When triclinic Cu2MnZr8(PO4)12 [P-1] is calculated with r²SCAN+U, the mean electron mass is 14.00 m_e.
When Fe6IrGe [P4/mmm] is calculated with DFT-r2SCAN, the bulk modulus is 165 GPa.
We ran DFT-r2SCAN on CaPd6Si4 [P-6m2] and found that its bulk modulus is 161 GPa.
We ran DFT-r2SCAN on TiFe2Co [F-43m] and found that its elastic constant (C11) is 247 GPa, its elastic constant (C12) is 120 GPa and its elastic constant (C44) is 110 GPa.